First-principles data

r²SCAN ΔSCF on r²SCAN+rVV10 geometries run on bare Cu(111) surface, Se atom (bonded to 2 H, and to Cu of the surface) of intact adsorbed H2Se, coverage 1.14 per nm² (remark: its lab check passed, but had no case like this; its calibration, in a metal, may not carry over) finished: core-level Se 3d5/2 binding energy (from the Fermi level, calibrated to one measured line) = 56.30 eV
PBEsol ΔSCF on r²SCAN+rVV10 geometries run on bare CoSi₂(111) slab whose topmost trilayer is Si–Co–Si, Se atom (in HSe; bonded to H, and to Si and Co of the surface) of reacted H2Se (split into HSe (on Co and Si) and H (on Co)), coverage 0.91 per nm² (remark: its lab check passed, but had no case like this; its calibration, in a metal, may not carry over; other products may be lower) finished: core-level Se 3d5/2 binding energy (from the Fermi level, calibrated to one measured line) = 54.75 eV
PBEsol ΔSCF on r²SCAN+rVV10 geometries run on bare, unpassivated (110) NiAl, Se atom (bonded to 2 Ni and 2 Al of the surface) of reacted H2Se (split into Se (on Al and Ni) and 2 × H (on Ni)), coverage 1.08 per nm² (remark: its lab check passed, but had no case like this; its calibration, in a metal, may not carry over; other products may be lower) finished: core-level Se 3d5/2 binding energy (from the Fermi level, calibrated to one measured line) = 53.92 eV
HSE06 ΔSCF on r²SCAN+rVV10 geometries run on gaseous bis(trimethylsilyl)selenium (Se(SiMe3)2), Se atom (bonded to 2 Si), isolated molecule (remark: its lab check passed, but lacked some of these elements; its calibration, in a metal, may not carry over) finished: core-level Se 3d5/2 binding energy (from the vacuum level, calibrated to one measured line) = 59.90 eV